First-principles data

Cu$_{7}$Ga (space group Fm$\bar{3}$m)
functional: r2SCAN
ρ$_{calc}$: 9.06 g/cm³
signed distance to the hull of all other phases (positive above): 3 meV atom⁻¹
cohesive energy: 3.82 eV atom⁻¹
density of states at the Fermi level: 0.25 per eV per atom

CsNi$_{2}$Se$_{2}$ (space group C2/m), treated as non-magnetic
functional: r2SCAN+rVV10
ρ$_{calc}$: 6.13 g/cm³
cohesive energy: 3.82 eV atom⁻¹
density of states at the Fermi level: 1.099 per eV per atom

SrCa2Sc6O12 (space group P-3)
functional: r2SCAN+rVV10
CB to CB+1 separation ΔE at the CBM k-point: 0.89 eV
minimum splitting between the top two valence bands near the VBM: 0.00 eV
hole effective mass in the lightest direction: 2.66 mₑ
highest hole effective mass in any crystal direction: 4.64 mₑ
depth of the highest opposite-spin valence state below the valence band maximum: 0.00 eV
vertical energy spacing from the valence band edge to the next band below: 0.00 eV

Zr7TiO16 (space group P1)
functional: r2SCAN
cell volume per atom: 11 Å³/atom

Hf$_{4}$AlP (101) (space group I422)
functional: r2SCAN+rVV10
specific surface energy: 2.4 J m⁻²

LiMg$_{2}$Ag$_{2}$ (107) (space group I4/mmm)
functional: r2SCAN
WF: 3.6 eV

MnGa$_{4}$ (211) (space group Im$\bar{3}$m)
functional: r2SCAN
specific surface energy: 1.1 J m⁻²

half-Heusler TiPtSn (space group F-43m), start: HSE06
functional: G₀W₀@HSE06
minimum direct energy gap E$_{g}$ from HSE06-based G₀W₀: 1.86 eV
E$_{g}$^dir − E$_{g}$ (HSE06+G0W0): 0.67 eV